DFT results

## Ir2 La2 Ni1 (space group Immm)
PBEsol results
longitudinal wave velocity of the polycrystalline aggregate: 3.688 km s⁻¹
polycrystalline shear wave velocity: 1.503 km s⁻¹
Debye temperature derived from elastic moduli: 185.6 K

## ScRhCuSi (space group F-43m)
PET-OMAD-S (machine-learned potential) results
longitudinal wave velocity of the polycrystalline aggregate: 5.021 km s⁻¹
polycrystalline shear wave velocity: 1.529 km s⁻¹
Debye temperature derived from elastic moduli: 215.4 K

## Nb1 Ta1 W2 (space group Fm-3m)
PET-OMAD-S (machine-learned potential) results
longitudinal wave velocity of the polycrystalline aggregate: 4.347 km s⁻¹
polycrystalline shear wave velocity: 1.929 km s⁻¹
Debye temperature derived from elastic moduli: 254.4 K

## Al1 In1 Sc1 Zr1 (space group I4/mmm)
PBEsol results
longitudinal wave velocity of the polycrystalline aggregate: 5.274 km s⁻¹
polycrystalline shear wave velocity: 2.978 km s⁻¹
Debye temperature derived from elastic moduli: 363.1 K

## Mg3 S2 Se1 Te1 Zn1 (space group Pm)
PBEsol results
longitudinal wave velocity of the polycrystalline aggregate: 4.659 km s⁻¹
polycrystalline shear wave velocity: 2.208 km s⁻¹
Debye temperature derived from elastic moduli: 253.5 K

## Be2Zn2TeSe3 (space group Pm)
PBEsol results
longitudinal wave velocity of the polycrystalline aggregate: 4.705 km s⁻¹
polycrystalline shear wave velocity: 2.635 km s⁻¹
Debye temperature derived from elastic moduli: 317.7 K

## Mn3CrRu4 (space group Im-3m)
PET-OMat-S (machine-learned potential) results
longitudinal wave velocity of the polycrystalline aggregate: 5.999 km s⁻¹
polycrystalline shear wave velocity: 3.139 km s⁻¹
Debye temperature derived from elastic moduli: 440.7 K

## C2 Hf2 Nb1 Ti1 (space group Pm)
PBEsol results
longitudinal wave velocity of the polycrystalline aggregate: 5.048 km s⁻¹
polycrystalline shear wave velocity: 2.591 km s⁻¹
Debye temperature derived from elastic moduli: 353.1 K

## Hf3ZrC (space group Pm-3m)
LDA results
longitudinal wave velocity of the polycrystalline aggregate: 4.552 km s⁻¹
polycrystalline shear wave velocity: 2.376 km s⁻¹
Debye temperature derived from elastic moduli: 301.7 K

## Ba3 Ge1 N1 (space group Pm-3m)
PET-OMAD-S (machine-learned potential) results
longitudinal wave velocity of the polycrystalline aggregate: 3.287 km s⁻¹
polycrystalline shear wave velocity: 1.792 km s⁻¹
Debye temperature derived from elastic moduli: 188.0 K

## Ir1 Nb6 Ni1 (space group Pm-3)
MACE-MPA-0 (machine-learned potential) results
longitudinal wave velocity of the polycrystalline aggregate: 5.628 km s⁻¹
polycrystalline shear wave velocity: 2.895 km s⁻¹
Debye temperature derived from elastic moduli: 376.2 K

## Ag1 In1 Ni1 (space group F-43m)
PET-OMat-S (machine-learned potential) results
longitudinal wave velocity of the polycrystalline aggregate: 3.571 km s⁻¹
polycrystalline shear wave velocity: 1.450 km s⁻¹
Debye temperature derived from elastic moduli: 183.5 K